trigonal NbMo3S7Se [P3m1, trigonal], +0.5% biaxial strain in the (0001) plane; GFN1-xTB (tight binding) (remark: doubtful: it relaxed to a cell whose proportions differ from the given one's by over 8%); DOS within ~0.4 eV of E_F 0.260 states/eV per atom; ΔE vs. the undeformed cell 0.540 meV/atom; mean in-plane stress (negative in compression) 0.856 GPa
tetragonal RuIrO4 [P-421m, tetragonal]; BLYP; DOS within ~0.4 eV of E_F 0.484 states/eV per atom